With rSCAN, we obtain for Pb2HfZrO6 in Fm-3m a conduction-band effective mass of 0.28 m₀.

Calculations on Mo4SSeTe6 in Pm with rev-vdW-DF2 yield a conduction-band effective mass of 0.55 m₀.

With LAK, we obtain for Mo2S3Se in P3m1 (remark: doubtful) a conduction-band effective mass of 0.58 m₀.

Calculations on Ag5PS4I2 in Amm2 with PBEsol yield a conduction-band effective mass of 0.19 m₀.